DFT results

Crystal	System	Theory	Remark	¹¹⁵In NQCC (C_Q) [MHz]
amorphous InGaZnO4	In atom (bonded to 5 O; 3.79 Å from the defect) at an O vacancy holding one H (charge +1; as H on metal; the missing O was bonded to 1 In, 1 Ga and 1 Zn; nearest metals In at 1.9 Å, Ga at 2.3 Å, Zn at 2.4 Å, In at 2.8 Å and In at 3.4 Å)	HSE06 on r2SCAN geometries	such values missed their lab check, which had only other elements; a learned potential made the glass	-157